| compound | system | functional | remark | result |
|---|---|---|---|---|
| amorphous HfO2 film surface with an areal OH density of 6.7/nm² | HCOOH adsorbed, 1.19 nm² supercell | HSE06-D3(BJ)//r²SCAN+rVV10 | not checked against measurements; one patch of a glass that a learned potential made | molecular adsorption energy (negative if bound) -1.19 eV |
| m-Hf0.5Zr0.5O2 (-111) slab in vacuum (P21/c, 2 cation layers) | Hf planes alternating with Zr planes, H2O coverage: 4 per 44 Å² cell on each face | PBEsol on r²SCAN+rVV10 geometries | not checked against measurements; some molecules are loosely bound and turn easily; sensitive to the arrangement of H | magnitude of the difference between its faces' vacuum levels 0.01 eV |
| 3L-MoSe2 with AbA/CaC/AbA stacking order | stacking read from the bottom up, capitals denote anions, perpendicular displacement field D/ε0, positive from bottom to top, ions clamped, steps taken as upper minus lower vacuum with the bare field's potential drop subtracted | r²SCAN+rVV10 | not checked against measurements | electrostatic potential step at 2 V/nm 3348.9 mV |
| H-passivated Si(111) surface with one H bonded to each top-layer Si | band of the rock of CH3 bonded to N (mixed with the rock of CH3 bonded to C; the lower in wavenumber of 2 such; 6 modes per cell) at the reacting site after the step Si-H* + Hf(NEtMe)4 → Si-Hf(NEtMe)3* + HNEtMe, cell area 1.2 nm² | r²SCAN+rVV10 | the product may have lower forms | harmonic wavenumber (intensity-weighted mean) 1110 cm-1; harmonic wavenumber with D in place of H 892 cm-1 |
| Mo self-diffusion along the coincidence interface of Mo(110) with N-terminated wurtzite AlN(000-1) | matched at 6:5 surface cells, rotated by 19.5°, AlN strained by 1.4% and -0.6% | DFT-r2SCAN | this method missed its lab check; an idealized interface | migration barrier of the Mo vacancy (along [-111]) 1.37 eV; migration barrier of the Mo vacancy (along [1-12]) 1.37 eV; migration barrier of the Mo self-interstitial (along [-111]) 0.57 eV; migration barrier of the Mo self-interstitial (along [1-12]) 1.03 eV |
| TiN(001)/m-HfO2(010)/TiN(001) stack with 3.7 extra O atoms per nm² | N atom (bonded to 6 Ti at 2.08 to 2.17 Å; 3.0 Å from the defect's centre; 2.1 Å into the electrode from the electrode's outer plane) at an N vacancy (4.2 Å into the electrode from the electrode's outer plane) in a stack | LAK ΔSCF on r²SCAN geometries | atoms' shifts narrowly missed their lab check; one small model of the interface | core-level N 1s binding-energy shift (relative to the same atom without the defect) 0.17 eV |
| amorphous In-Ga oxide (In:Ga = 3:1) | O atom (bonded to 4 In; 3.56 Å from the defect) at interstitial H (charge -1; as a hydroxyl; nearest metals In at 2.7 Å, In at 2.7 Å, In at 2.7 Å, In at 2.8 Å and In at 2.9 Å) | HSE06 on r²SCAN geometries | such values missed their lab check; a learned potential made the glass; it may ionize in a larger cell; metals trap two of the electrons, and in HSE06 such forms are almost never as stable as charge +1 | quadrupole coupling C_Q of ¹⁷O -1.58 MHz |
| gas-phase dissociative ionization e⁻ + Ta(OEt)5 → Ta(OEt)4 + OEt⁺ (rearranged) + 2 e⁻ | - | r²SCAN-D4//ωB97X-D3(BJ) | not checked against measurements | thermochemical threshold energy at 0 K 10.76 eV |